Computed values

Compound  Case  Theory  Remark  ²⁷Al quadrupolar coupling constant [MHz]  Spin density integrated over the atom's Voronoi cell [electrons]
sapphire (Al₂O₃)  native aluminum interstitial, charge +2, spin 1/2, about C3 symmetry, nucleus: Al with 3 O at 1.77 Å and 1 Al at 2.25 Å, with the most spin  r2SCAN on HSE06 geometries  this charge is never the stable one  -17.6  0.347